[MACE-MPA-0 (machine-learned potential)] monoclinic MnCrB7C (Pm, No. 6): cell volume per atom = 7.3 Å³/atom
[TPSS] orthorhombic HgSnSeTe (Ima2, No. 46), pressure: 1.5 GPa: cell volume per atom = 26.5 Å³/atom
[DFT (PBE)] orthorhombic Sr2SbNbO6 (Pmm2, No. 25): cell volume per atom = 16.9 Å³/atom
[DFT (PBEsol)] cubic LiSc (Pm-3m, No. 221): cell volume per atom = 20.5 Å³/atom